DFT results

Formula	Symmetry	System	Theory	Electron affinity [eV]	experiment
(100) K3Co2F7 surface	C2, No. 5	terminated by F over K, from the bulk band edges	r2SCAN+U	0.82	-
(001) scheelite-type GdVO4 surface	-	terminated by 2 O over GdV, from the bulk band edges	HSE06	3.77	-
C16H12NiO12	P-1	(102) surface, ending in H over half a plane of H, O, O and CO2, from the bulk band edges	r2SCAN+rVV10	3.95	-
(101) AgMg2AlSe4 surface	I-42m, No. 121	terminated by half a layer of Ag over Se, from the bulk band edges	r2SCAN+rVV10	3.70	-
(101) Cu4P3Se4 surface	P-1, No. 2	terminated by CuSe over P, from the bulk band edges	HSE06	3.94	-
(001) Ruddlesden–Popper Ba3Sn2O7 surface	-	terminated by O over Ba, from the bulk band edges	r²SCAN	1.42	-
ZnInGaO4	R3m	(11-20) surface, ending in ZnInGaO4 over ZnInGaO4, from the bulk band edges	r²SCAN	4.33	-
(001) MgAl2O4 surface	Cmcm, No. 63	terminated by MgO over O, from the bulk band edges	r²SCAN	0.50	-
KReO4	I41/a	(110) surface, ending in O over O, from the bulk band edges	HSE06	3.17	-
(11-20) La3FeSiS7 surface	P63, No. 173	terminated by half a layer of Fe2Si2S2 over 2 S, from the bulk band edges	HSE06	3.59	-
Cu2MgSnTe4	I-42m	(001) surface, ending in half a plane of Cu over 2 Te, from the bulk band edges	r2SCAN+rVV10	4.38	-
(100) alpha-WO3 surface	P4/ncc, No. 130	terminated by half a layer of WO over O, from the bulk band edges	HSE06	7.16	WO3 (P21/c): electron affinity = 6.4 eV
(010) ordered Ca3Sb1.5P0.5 surface	P21/c, No. 14	terminated by Ca over Ca and CaSb, from the bulk band edges	HSE06	1.65	-
Mg2Cd3TeS4	I-4m2	(100) surface, ending in Mg2Cd3TeS4 over Mg2Cd3TeS4, from the bulk band edges	r2SCAN+rVV10	4.14	-
(010) C6H4Cl2CuN2S surface	P21/m, No. 11	terminated by H over C, from the bulk band edges	r2SCAN+rVV10	4.29	-
(110) CrF4 surface	C2/c, No. 15	terminated by F over F, F, F, F and F, from the bulk band edges	HSE06	7.62	-